Calculated properties

Within r2SCAN, the silicon self-interstitial in tetragonal dihafnium silicide (Hf2Si) (I4/mcm, tetragonal) (remark: this method missed its lab check on diffusion in compounds) is found to have an E_m along c of 0.45 eV and an activation energy for diffusion along c (formation + migration), stoichiometric crystal at 300 °C of 5.16 eV.
Ge_i diffusion in orthorhombic titanium disilicide (TiSi2) (Fddd, orthorhombic) (lattice parameters a < b < c) was studied in PBEsol on r2SCAN geometries (remark: not checked against measurements), where its activation energy for migration in the [100] direction equals 0.65 eV, its migration energy for three-dimensional diffusion equals 0.89 eV and its E_sol of Ge at the highest saddle point (μ_Ge = E_bulk) equals 3.30 eV.
an adsorbed Pd atom on Pd-terminated Pd2Si(11-20) (Fe2P structure) (unreconstructed, termination with the lowest surface energy) was studied in RPBE (remark: the same calculation in r2SCAN missed its lab check on pure metals' adatoms; a lower path may exist; this ideal face wouldn't be stable in equilibrium; the crystal distorts easily, so it may depend on the cell), where its migration barrier perpendicular to [001] equals 1.06 eV.
grain-boundary diffusion of the Al self-interstitial atom in CsCl-type RuAl along the Σ3 (111) symmetric [1-10] tilt boundary was studied in PBEsol (remark: not checked against measurements; the defect's lowest form includes an antisite, and might come apart), where its migration barrier E_m, [1-10] direction equals 1.74 eV and its migration barrier E_m, [11-2] direction equals 1.74 eV.
F_i diffusion in hexagonal lanthanum oxide (P-3m1, trigonal) (path: the lowest for long-range travel within one plane, charge -1) was studied in HSE06 (remark: not checked against measurements), where its migration barrier equals 0.99 eV, its ΔV_m (> 0 if the migration barrier rises under compression) equals 21.0 Å^3, its slope of migration energy vs. tensile biaxial strain in the (001) plane equals 72 meV/%, its min. dE_m/dε over orientations (uniaxial stress ∥ [100], tensile ε > 0) equals -8 meV/% and its max. dE_m/dε over orientations (uniaxial stress ∥ [100], tensile ε > 0) equals 53 meV/%.
diffusion of the Si vacancy along the coincidence interface of Si-terminated CoSi2(111) with Ru(0001) (matched at 7:13 surface cells, rotated by 5.2°, Ru strained by 2% and 2%) was studied in PBEsol (remark: the same calculation in r2SCAN missed its lab check; an idealized interface), where its migration barrier E_m, [-101] direction equals 1.30 eV, its migration barrier E_m, [1-21] direction equals 1.30 eV, its lowest activation energy for migration along the boundary minus that in the bulk equals -0.43 eV and its migration barrier in the easiest direction minus the bulk's, plus the segregation energy equals -1.03 eV.
Within PBEsol, diffusion of the As_Si-V_Si complex in CaF2-type cobalt disilicide (path: the lowest for long-range travel) (remark: not checked against measurements) is found to have a migration barrier of 1.77 eV.
a vacancy on the Al sublattice at the Ca-terminated (311) facet of Al2Ca (C15) (unreconstructed, termination with the lowest surface energy) was studied in r2SCAN (remark: this method missed its lab check on pure metals' adatoms; a lower path may exist; this ideal face wouldn't be stable in equilibrium), where its migration barrier perpendicular to [0-11] equals 1.75 eV and its ΔE_f + ΔE_m for diffusive transport perpendicular to [0-11], stoichiometric crystal at 300 °C equals 2.01 eV.
Within RPBE, the zirconium vacancy in orthorhombic zirconium monosilicide (ZrSi) (Cmcm, orthorhombic) (remark: the same calculation in r2SCAN missed its lab check on diffusion in compounds; a lower path may exist) is found to have an activation energy for migration along [100] of 3.17 eV, a diffusion activation energy Q along the a axis, defect formation plus migration, stoichiometric composition at 300 °C of 5.27 eV, a migration barrier along b of 4.49 eV, an activation energy Q for diffusion ∥ b, defect formation energy plus migration barrier, stoichiometric compound at 300 °C of 6.59 eV, an E_m along c of 3.17 eV and an activation energy for diffusion along c (formation + migration), stoichiometric crystal at 300 °C of 5.27 eV.
a single rhodium atom adsorbed on the aluminum-terminated (111) face of RhAl in the CsCl structure (unreconstructed, termination with the lowest surface energy) was studied in RPBE (remark: the same calculation in r2SCAN missed its lab check on pure metals' adatoms; this ideal face wouldn't be stable in equilibrium), where its migration barrier equals 1.90 eV.
Al on Ti's site paired with one Ti vacancy in Al3Ti (I4/mmm) (D022 structure) was studied in PBEsol (remark: the same calculation in r2SCAN missed its lab check on diffusion in compounds), where its activation energy for migration within the ab plane equals 3.08 eV, its basal-plane diffusion activation energy Q, E_f + E_m, stoichiometric composition at 300 °C equals 5.72 eV, its migration energy in the basal plane, referenced to the lowest-energy metastable state on the migration path equals 2.91 eV, its E_m along c equals 4.17 eV, its activation energy for diffusion along c (formation + migration), stoichiometric crystal at 300 °C equals 6.81 eV and its E_m (∥ c) from the lowest metastable minimum on the path equals 4.00 eV.
Within r2SCAN, Au migration by the vacancy mechanism in Mo2N (I41/amd) (on Mo's site, paired with a vacancy of Mo) (remark: not checked against measurements; the host's order may not be its lowest; the perfect host can distort, which makes this less sure; activation energies built on it missed their lab check) is found to have a migration energy for three-dimensional diffusion of 3.20 eV and a highest saddle-point energy for solute jumps, relative to the most stable solute–vacancy pair of 2.59 eV.